Simulation summary

According to DFT-PBE, the (10-11) face of hexagonal Rb2CO3 (space group P63/mcm) (4.1 Å film) has a surface energy γ of 0.08 J m⁻².
At the RPBE level, the (110) face of cubic ZnS (9.6 Å film) (remark: doubtful: it includes the strain energy of another functional's geometry) shows a surface energy γ of 0.40 J m⁻².